First-principles data

| formula | system | functional | remark | result |
|---|---|---|---|---|
| bilayer of WSiGeN4 (N-Si-N-W-N-Ge-N from the bottom) on WSi2N4 in AbBcBbA CbBaBbC stacking | stacking listed bottom to top, anions in uppercase, layers strained to a common in-plane lattice constant | optB86b-vdW | not checked against measurements | energy relative to AbBcBbA BaAcAaB stacking 43.45 meV per unit cell; perpendicular distance between facing atomic planes of neighbouring layers 3.118 Å; electrostatic potential difference (vacuum above minus vacuum below) -542.6 mV; rigid-layer shear mode frequency 7.5 cm⁻¹; wavenumber of the rigid-layer breathing mode 25.1 cm⁻¹ |
| bilayer of WSiGeN4 (N-Ge-N-W-N-Si-N from the bottom) on WSiGeN4 (N-Si-N-W-N-Ge-N from the bottom) midway between AbBcBbA BaAcAaB and AbBcBbA CbBaBbC stacking | anion positions in capital letters, lowest atomic plane first | r2SCAN+rVV10 | not checked against measurements | energy relative to AbBcBbA BaAcAaB stacking 34.57 meV per unit cell; perpendicular distance between facing atomic planes of neighbouring layers 2.946 Å |
| bilayer of MoSiGeN4 (N-Si-N-Mo-N-Ge-N from the bottom) on MoSi2N4 midway between AbBcBbA BaAcAaB and AbBcBbA CbBaBbC stacking | stacking listed bottom to top, anions in uppercase, layers strained to a common in-plane lattice constant | LDA | not checked against measurements | energy relative to AbBcBbA BaAcAaB stacking 35.51 meV per unit cell; perpendicular distance between facing atomic planes of neighbouring layers 3.110 Å; electrostatic potential difference (vacuum above minus vacuum below) -568.5 mV |